DFT results

formula  symmetry  system  theory  remark  result
orthorhombic Ba₂In₂O₅  -  Ba vacancy (V_Ba) diffusion, ion charge: 2, path: the easiest  HSE06 on a learned potential's paths  -  migration energy ΔEm 1.58 eV
zincblende ZnSe  -  Pᵢ diffusion, singly negative  RPA+ on HSE06's orbitals  this method missed its lab check  energy barrier for migration in three dimensions 0.76 eV
bulk 2H-MoS₂  P6₃/mmc  Fᵢ diffusion, singly negative  r2SCAN  r2SCAN's barrier changed by -0.11 eV from the smaller supercell to the larger, so it may not be converged in the cell's size  Em in the (0 0 1) plane 1.12 eV; 3D migration energy Em (upper bound) 3.54 eV
wurtzite GaN  -  Bᵢ diffusion, triply positive  r2SCAN  this method missed its lab check  Em in the (0 0 1) plane 1.22 eV
wurtzite ZnO  -  Inᵢ diffusion, triply positive  HSE06  r2SCAN's barrier changed by +0.34 eV from the smaller supercell to the larger, so it may not be converged in the cell's size; this method missed its lab check  Em in the (0 0 1) plane 1.46 eV
chalcopyrite CdGeP2  I-42d  Cd migration by the interstitial mechanism, charge: 2, path: the easiest  r2SCAN on a learned potential's paths  -  migration energy ΔEm 0.22 eV
SiC  -  F migration by the interstitial mechanism, 4H, charge +1  r2SCAN  this method missed its lab check  Em in the (0 0 1) plane 1.65 eV
hexagonal BN  P6₃/mmc  Alᵢ diffusion, singly positive  HSE06  -  Em in the (0 0 1) plane 0.20 eV
wurtzite AlN  P6₃mc  Crᵢ diffusion, triply positive, unpaired electrons: 3  HSE06  -  Em in the (0 0 1) plane 2.33 eV
rutile GeO₂  P4₂/mnm  interstitial vanadium diffusion, triply positive, unpaired electrons: 2  r2SCAN  -  migration energy along [0 0 1] 0.73 eV; 3D migration energy Em (upper bound) 0.92 eV
zincblende GaAs  F4̄3m  migration of the Hf_Ga–V_Ga pair, doubly negative  HSE06  -  3D migration energy barrier Em 2.00 eV; max. ETS over solute jumps 0.48 eV
wurtzite BeO  P6₃mc  O vacancy (V_O) diffusion, ion charge: -2, path: the easiest  HSE06 on a learned potential's paths  -  migration energy ΔEm 2.30 eV
fcc Ag  Fm3̄m  migration of the Si_Ag–V_Ag pair  r2SCAN  -  3D migration energy barrier Em 0.41 eV; max. ETS over solute jumps 0.41 eV; Q (diffusion) 1.15 eV; formation energy of a vacancy 0.86 eV; solute-vacancy binding energy (positive = attractive) 0.12 eV
ordered ferroelectric Hf₀.₅Zr₀.₅O₂  -  Feᵢ diffusion, net charge 0, unpaired electrons: 2  CCSD(T) embedded in RPA+  The program warned of embedding_open_shell_cut; this method missed its lab check  migration energy along the [1 0 0] direction 1.69 eV
BAs  F-43m  Ga migration by the vacancy mechanism, zinc-blende, on B's site, paired with a vacancy of B, charge -3  r2SCAN  The r2SCAN search in 216 sites also met a path whose top is at only about 3.4 eV  3D migration energy barrier Em 3.79 eV; max. ETS over solute jumps 1.77 eV
rocksalt MgS  -  S vacancy (V_S) diffusion, doubly positive  HSE06  not checked against measurements  activation energy for one nearest-neighbor hop (3.68 Å) 1.78 eV
BaGeO3  P212121  Ba migration by the vacancy mechanism, charge: 2, path: the easiest  HSE06 on a learned potential's paths  -  migration energy ΔEm 0.99 eV
rutile TiO₂  P4₂/mnm  Niᵢ diffusion, doubly positive, unpaired electrons: 2  r2SCAN  By the program's test, r2SCAN's top is a crossing of two electronic states, and not a smooth saddle  migration energy along [0 0 1] 0.95 eV; 3D migration energy Em (upper bound) 1.76 eV
zincblende GaP  -  Niᵢ diffusion, net charge 0  r2SCAN  -  energy barrier for migration in three dimensions 0.66 eV
bixbyite Y₂O₃  Ia3̄  Mnᵢ diffusion, triply positive, unpaired electrons: 4  HSE06  r2SCAN's barrier changed by -0.33 eV from the smaller supercell to the larger, so it may not be converged in the cell's size  3D migration energy barrier Em 1.07 eV
zincblende AlAs  -  Agᵢ diffusion, singly positive  RPA+ on HSE06's orbitals  -  energy barrier for migration in three dimensions 0.30 eV
YOF  R-3m  Au migration by the interstitial mechanism, rhombohedral, charge +1  r2SCAN  -  Em in the (0 0 1) plane 1.69 eV; 3D migration energy Em (upper bound) 2.57 eV
polar orthorhombic HfO₂  -  migration of the Sr_Hf–V_Hf pair, net charge -6  RPA+ on r2SCAN's orbitals  this method missed its lab check  migration energy along the [0 0 1] direction 2.95 eV
Si2N2O  -  Cl migration by the interstitial mechanism, orthorhombic, charge +1  CCSD(T) embedded in RPA+  this method missed its lab check  migration energy along the [0 0 1] direction 0.85 eV